First-principles data

According to DFT (r2SCAN), a Zn atom (with a share of the trapped electrons; neighbours O at 1.92, 2.03 and 2.11 Å; nearest metal In at 2.56 Å; 1.76 Å from the defect) at an O vacancy with one H 3.7 Å away (charge -1; as H on metal; the missing O was bonded to 2 In and 2 Zn; the metals nearest to the vacant site are Zn at 1.8 Å, In at 2.0 Å, Zn at 2.3 Å, In at 2.7 Å and In at 3.4 Å) in a-In–Ga–Zn–O with cation ratio In:Ga:Zn = 5:1:6 (remark: such values missed their lab check; a learned potential made the glass; it may ionize in a larger cell; metals trap two of the electrons, and in HSE06 such forms are almost never as stable as charge +1) has a quadrupole coupling C_Q of ⁶⁷Zn of -19.0 MHz and a field-gradient asymmetry η of 0.68.
According to HSE06 on r2SCAN geometries, a Zn atom (bonded to 4 O at 1.87 to 1.99 Å) in a-In–Ga–Zn–O with cation ratio In:Ga:Zn = 1:3:6 (defect-free, quenched sample 8) (remark: such values missed their lab check; a learned potential made the glass; the sign means little, as η is near 1) has a quadrupole coupling C_Q of ⁶⁷Zn of 21.0 MHz.
According to HSE06 on r2SCAN geometries, a Zn atom (bonded to 5 O at 1.94 to 2.16 Å) in amorphous In-Ga-Zn oxide (In:Ga:Zn = 2:1:3) (defect-free, quenched sample 6) (remark: such values missed their lab check; a learned potential made the glass) has a quadrupole coupling C_Q of ⁶⁷Zn of -15.1 MHz.
According to LAK on r2SCAN geometries, a Zn atom (bonded to 4 O; 3.75 Å from the defect) at interstitial H (charge -1; as H on metal; nearest metals In at 1.8 Å, Zn at 1.8 Å, Zn at 2.8 Å, Zn at 2.9 Å and Zn at 3.0 Å) in amorphous InZnO_x (In/Zn = 1/5) (remark: such values missed their lab check; a learned potential made the glass; usually not the lowest form at this charge) has a quadrupole coupling C_Q of ⁶⁷Zn of -20.8 MHz.
According to LAK on r2SCAN geometries, a Zn atom (bonded to 4 O; 3.09 Å from the defect) at an O vacancy (charge 0; the missing O was bonded to 4 Zn; nearest metals Zn at 1.5 Å, Zn at 1.6 Å, Zn at 1.9 Å, Zn at 2.2 Å and Zn at 3.1 Å) in amorphous Ga-Zn oxide (Ga:Zn = 1:2) (remark: such values missed their lab check; a learned potential made the glass) has a quadrupole coupling C_Q of ⁶⁷Zn of 33.3 MHz.
According to DFT (r2SCAN), a Zn atom (bonded to 4 O; 3.91 Å from the defect) at interstitial H (charge -1; as H on metal; nearest metals Ga at 1.6 Å, Ga at 2.0 Å, Ga at 2.5 Å, Ga at 3.1 Å and Zn at 3.4 Å) in amorphous GaZnO_x (Ga/Zn = 2/1) (remark: such values missed their lab check; a learned potential made the glass; usually not the lowest form at this charge) has a quadrupole coupling C_Q of ⁶⁷Zn of 18.4 MHz and a field-gradient asymmetry η of 0.86.
At the HSE06 on r2SCAN geometries level, a Zn atom (bonded to 5 O; to 4 O without the defect; 2.31 Å from the defect) at interstitial H (charge +1; as a hydroxyl; nearest metals Zn at 2.3 Å, Zn at 2.3 Å, Zn at 2.6 Å, In at 2.6 Å and In at 2.8 Å) in amorphous InZnO_x (In/Zn = 1/1) (remark: such values missed their lab check; a learned potential made the glass) shows a quadrupole coupling C_Q of ⁶⁷Zn of -22.9 MHz.
According to LAK on r2SCAN geometries, a Zn atom (with a share of the trapped electrons; neighbours O at 1.98, 2.03 and 2.08 Å; nearest metal Zn at 2.86 Å; 4.31 Å from the defect) at interstitial H (charge -1; as a hydroxyl; nearest metals In at 2.4 Å, In at 2.5 Å, Zn at 2.6 Å, Zn at 2.8 Å and In at 3.0 Å) in amorphous InZnO_x (In/Zn = 1/3) (remark: such values missed their lab check; a learned potential made the glass; it may ionize in a larger cell; metals trap two of the electrons, and in HSE06 such forms are almost never as stable as charge +1) has a quadrupole coupling C_Q of ⁶⁷Zn of 11.0 MHz and a field-gradient asymmetry η of 0.48.
At the LAK on r2SCAN geometries level, a Zn atom (bonded to 4 O; 2.92 Å from the defect) at an O vacancy holding two H (charge 0; as two H on metals; the missing O was bonded to 3 In and 1 Zn; nearest metals In at 2.1 Å, In at 2.1 Å, Zn at 2.3 Å, In at 2.5 Å and Zn at 2.9 Å) in a-In–Ga–Zn–O with cation ratio In:Ga:Zn = 3:1:1 (remark: such values missed their lab check; a learned potential made the glass; the sign means little, as η is near 1) shows a quadrupole coupling C_Q of ⁶⁷Zn of 20.1 MHz.
At the DFT (r2SCAN) level, a Zn atom (bonded to 5 O at 1.97 to 2.33 Å) in amorphous GaZnO_x (Ga/Zn = 1/5) (defect-free, quenched sample 6) (remark: such values missed their lab check; a learned potential made the glass) shows a quadrupole coupling C_Q of ⁶⁷Zn of 24.8 MHz and a field-gradient asymmetry η of 0.80.
According to HSE06 on r2SCAN geometries, a Zn atom (bonded to 4 O; 2.65 Å from the defect) at interstitial H (charge -1; as a hydroxyl; nearest metals Ga at 2.4 Å, Ga at 2.6 Å, Zn at 2.7 Å, Ga at 2.8 Å and Ga at 2.8 Å) in amorphous Ga-Zn oxide (Ga:Zn = 1:1) (remark: such values missed their lab check; a learned potential made the glass; metals trap two of the electrons; the sign means little, as η is near 1) has a quadrupole coupling C_Q of ⁶⁷Zn of -25.9 MHz.
At the DFT (r2SCAN) level, a Zn atom (bonded to 4 O; 3.98 Å from the defect) at an O vacancy with one H 3.3 Å away (charge -1; as H on metal; the missing O was bonded to 3 In and 1 Zn; the metals nearest to the vacant site are In at 1.8 Å, In at 1.9 Å, In at 2.0 Å, In at 3.4 Å and In at 3.5 Å) in amorphous In-Zn oxide (In:Zn = 2:1) (remark: such values missed their lab check; a learned potential made the glass; metals trap two of the electrons, and in HSE06 such forms are almost never as stable as charge +1) shows a quadrupole coupling C_Q of ⁶⁷Zn of 21.7 MHz and a field-gradient asymmetry η of 0.48.
At the LAK on r2SCAN geometries level, a Zn atom (bonded to 3 O; to 4 O without the defect; 2.65 Å from the defect) at an O vacancy (charge +2; the missing O was bonded to 2 In and 2 Zn; nearest metals Zn at 2.2 Å, In at 2.5 Å, Zn at 2.6 Å, In at 2.6 Å and Zn at 3.3 Å) in amorphous InZnO_x (In/Zn = 1/2) (remark: such values missed their lab check; a learned potential made the glass) shows a quadrupole coupling C_Q of ⁶⁷Zn of 58.1 MHz.
At the HSE06 on r2SCAN geometries level, a Zn atom (bonded to 4 O at 1.94 to 2.08 Å) in amorphous In-Ga-Zn oxide (In:Ga:Zn = 2:1:2) (defect-free, quenched sample 7) (remark: such values missed their lab check; a learned potential made the glass) shows a quadrupole coupling C_Q of ⁶⁷Zn of -26.2 MHz.
According to HSE06 on r2SCAN geometries, a Zn atom (bonded to 4 O and 1 H; to 4 O without the defect; 1.87 Å from the defect) at an O vacancy holding two H (charge +2; as one H on metal and a hydroxyl; the missing O was bonded to 2 Ga and 1 Zn; nearest metals Ga at 1.8 Å, Zn at 1.9 Å, Ga at 2.8 Å, Ga at 3.2 Å and In at 3.5 Å) in a-In–Ga–Zn–O with cation ratio In:Ga:Zn = 10:1:1 (remark: such values missed their lab check; a learned potential made the glass) has a quadrupole coupling C_Q of ⁶⁷Zn of 5.8 MHz.
At the HSE06 on r2SCAN geometries level, a Zn atom (bonded to 5 O; 3.77 Å from the defect) at interstitial H (charge +1; as a hydroxyl; nearest metals Zn at 2.5 Å, In at 2.5 Å, In at 2.8 Å, In at 2.9 Å and Ga at 2.9 Å) in a-In–Ga–Zn–O with cation ratio In:Ga:Zn = 3:1:2 (remark: such values missed their lab check; a learned potential made the glass) shows a quadrupole coupling C_Q of ⁶⁷Zn of 27.5 MHz.
At the HSE06 on r2SCAN geometries level, a Zn atom (bonded to 4 O; 3.84 Å from the defect) at interstitial H (charge +1; as a hydroxyl; nearest metals Ga at 2.4 Å, Zn at 2.6 Å, In at 3.0 Å, Ga at 3.1 Å and Zn at 3.3 Å) in a-In–Ga–Zn–O with cation ratio In:Ga:Zn = 1:3:2 (remark: such values missed their lab check; a learned potential made the glass) shows a quadrupole coupling C_Q of ⁶⁷Zn of 19.8 MHz.
At the LAK on r2SCAN geometries level, a Zn atom (bonded to 4 O; to 5 O without the defect; 3.92 Å from the defect) at interstitial H (charge -1; as H on metal; nearest metals Ga at 1.9 Å, In at 1.9 Å, Ga at 3.0 Å, Ga at 3.2 Å and Ga at 3.3 Å) in amorphous In-Ga-Zn oxide (In:Ga:Zn = 2:3:1) (remark: such values missed their lab check; a learned potential made the glass; usually not the lowest form at this charge) shows a quadrupole coupling C_Q of ⁶⁷Zn of -23.6 MHz.
At the LAK on r2SCAN geometries level, a Zn atom (bonded to 4 O; 3.67 Å from the defect) at interstitial H (charge -1; as H on metal; nearest metals Ga at 1.7 Å, Ga at 1.8 Å, Ga at 2.8 Å, Ga at 3.0 Å and Ga at 3.6 Å) in amorphous GaZnO_x (Ga/Zn = 5/1) (remark: such values missed their lab check; a learned potential made the glass; usually not the lowest form at this charge; includes a lasting rearrangement of the glass) shows a quadrupole coupling C_Q of ⁶⁷Zn of -13.2 MHz.
According to LAK on r2SCAN geometries, a Zn atom (bonded to 4 O; 2.34 Å from the defect) at interstitial H (charge -1; as a hydroxyl; nearest metals Zn at 2.3 Å, Zn at 2.4 Å, In at 3.0 Å, Ga at 3.0 Å and In at 3.0 Å) in amorphous phase of InGaZnO₄ (270 K/ps quench) (remark: such values missed their lab check; a learned potential made the glass; metals trap two of the electrons, and in HSE06 such forms are almost never as stable as charge +1) has a quadrupole coupling C_Q of ⁶⁷Zn of 22.0 MHz.
At the HSE06 on r2SCAN geometries level, a Zn atom (bonded to 4 O; 3.01 Å from the defect) at an O vacancy holding one H (charge +1; as H on metal; the missing O was bonded to 3 In and 1 Zn; nearest metals Zn at 1.9 Å, In at 2.1 Å, In at 2.2 Å, In at 2.8 Å and Zn at 3.0 Å) in a-In–Ga–Zn–O with cation ratio In:Ga:Zn = 5:1:3 (remark: such values missed their lab check; a learned potential made the glass) shows a quadrupole coupling C_Q of ⁶⁷Zn of -27.6 MHz.
According to LAK on r2SCAN geometries, a Zn atom (bonded to 4 O; 2.91 Å from the defect) at interstitial H (charge +1; as a hydroxyl; nearest metals Zn at 2.5 Å, In at 2.6 Å, Zn at 2.7 Å, Ga at 2.9 Å and Zn at 2.9 Å) in a-In–Ga–Zn–O with cation ratio In:Ga:Zn = 2:1:1 (remark: such values missed their lab check; a learned potential made the glass; includes a lasting rearrangement of the glass) has a quadrupole coupling C_Q of ⁶⁷Zn of -20.6 MHz.